Simulation summary

Compound, Space group, Theory, Calculated energy band gap [eV], measured
CuPaCl6, R-3, r2SCAN meta-GGA, 1.04, -
Na2GeSeCl2, P2_1/m, HSE06 hybrid DFT, 1.04, -
CrF6, R-3, HSE06 hybrid DFT, 3.39, -
dolomite-type barium titanium borate, -, evGW0, 5.58, -
normal spinel magnesium orthotitanate, Fd-3m, DD-r2SCANH, 7.74, -
InOI, Pmmn, DD-RSH-CAM with spin-orbit coupling, 2.51, -
LiScSi, P4/nmm, r2SCAN meta-GGA, 0.00, -
SiHF, Pnma, HSE06 hybrid DFT, 2.87, -
skutterudite cobalt triantimonide, -, HSE06 hybrid DFT, 0.79, band gap 0.23 eV (skutterudite)
CuGa4As3S2, I-4m2, HSE06 hybrid DFT, 1.14, -
Li2ZnO2, P-4m2, HSE06 hybrid DFT, 4.51, -
SrGe2OF4, I4/mmm, r2SCAN meta-GGA, 3.73, -
InGaS2, P-1, r2SCAN meta-GGA, 2.02, -
Th2Te, P6_3/mmc, r2SCAN meta-GGA, 0.00, -
Lu2S, P-3m1, GGA-PBEsol, 0.00, -
RbSbClF5, Cmcm, HSE06 hybrid DFT, 5.62, -
Nb6Cu5Ga2, P2_12_12_1, r2SCAN meta-GGA, 0.00, -
BaGeAs2, I-42d, HSE06 hybrid DFT, 0.55, -
mercury dichloride (HgCl2), Pnma, HSE06 hybrid DFT, 4.17, band gap 4.4 eV
YInS2, R-3m, HSE06 hybrid DFT, 1.54, -
C40 vanadium disilicide, P6_222, r2SCAN meta-GGA, 0.00, "band gap 0 eV (a metal, no gap)"
CsBiTa2O7, Pmc21, HSE06 hybrid DFT, 4.66, -
B4P4N4Se3, C2/m, HSE06 hybrid DFT, 2.79, -
CrVO4-type aluminum orthophosphate, -, HSE06 hybrid DFT, 7.28, AlPO4 (phase not stated): optical gap 8.1 eV